{"formula": "beta-gallium sesquioxide", "sg": "C2/m, #12", "case": "Li dopant on a Ga site complexed with a S dopant on an O site (Li_Ga–S_O), charge +1, spin 1/2, on the Ga site with 4 O at a mean 1.84 Å and the O site with 3 Ga at a mean 1.91 Å, about C1 symmetry, nucleus: Li with 4 O at 1.79 to 2.22 Å, 1 S at 2.47 Å and 1 Ga at 2.50 Å, part of the defect, 2.47 Å from the atom with the most spin", "xc": "PBEsol on HSE06 geometries", "remark": "this charge is never the stable one", "isotropic HFCC of ⁷Li [MHz]": -0.77, "⁷Li dipolar hyperfine coupling T (A∥ = a_iso + 2T) [MHz]": 0.95, "⁷Li quadrupolar coupling constant CQ [MHz]": 0.31, "spin-up minus spin-down electron count in the atom's Voronoi cell [electrons]": 0.000}
{"formula": "Al(iPr-amd)I2 adsorbed on Al/Cu-terminated θ-CuAl2(101)", "case": "iPr-amd: N,N'-diisopropylacetamidinate", "xc": "rev-vdW-DF2", "remark": "this method missed its lab check on binding energies; some starts fell apart, so it may be short-lived", "free energy of adsorption with harmonic vibrational contributions at 200 °C and 10 Pa [eV]": 0.28, "free energy of adsorption with harmonic vibrational contributions at 300 °C and 10 Pa [eV]": 0.60, "free energy of adsorption with harmonic vibrational contributions at 400 °C and 10 Pa [eV]": 0.92}
{"formula": "*SiH(CH₃)₃ → *Si(CH₃)₃ + *H on Mo(110) predosed with silicon to 10.7 atoms nm⁻²", "case": "1.12 nm² cell", "xc": "rev-vdW-DF2", "remark": "this method missed its lab check on clean surfaces' barriers", "forward barrier Ea,fwd, referenced to the adsorbed reactant [eV]": 0.19, "transition-state energy referenced to the vapour-phase reactant [eV]": -0.28}
{"formula": "reaction Pt(MeCp)(CH3)3* → Pt(cyclo[C(CH2)CHCHCHCH])(CH3)3* + H* on Pt(111)", "xc": "RPBE//rev-vdW-DF2", "remark": "the reactant is unbound in this method, so this means little", "forward barrier Ea,fwd, referenced to the adsorbed reactant [eV]": 0.97}